Calculated properties

Ru2ZrAl in P4/mmm by r²SCAN => states at the Fermi level 0.47 per eV per atom
Dy3Ni6Al2 in Im-3m by r²SCAN => states at the Fermi level 0.56 per eV per atom